Calculated properties

formula	space group	functional	result
Pt$_{5}$Rh	Cmmm, no. 65	HSE06	lowest optical phonon frequency at Γ (imaginary shown as negative) 100.0 cm-1
Nb2CSTe	P3m1	r2SCAN+D3(BJ)	lattice constant a 3.331 Å; lattice parameter c 9.125 Å; crystallographic density D$_{x}$ 6.769 g/cc; average nearest-neighbor distance 2.406 Å
ordered ZnS$_{0.375}$Se$_{0.5}$Te$_{0.125}$	P4/mmm, no. 123	HSEsol	computed bandgap energy 0.00 eV
GaFeMnW	P$\bar{4}$3m, no. 215	MACE-MPA-0 (machine-learned potential)	arithmetic mean of the Voigt and Reuss shear moduli 78.12 GPa; polycrystalline Young's modulus (Hill) 203.4 GPa; Γ-point frequency of the computational cell's topmost phonon branch 247.5 cm-1; ΔE relative to the F$\bar{4}$3m configuration 4.953 meV atom⁻¹; Poisson's ratio from the Hill-averaged bulk and shear moduli 0.302; aggregate compressional wave velocity V$_{P}$ 4.872 km/s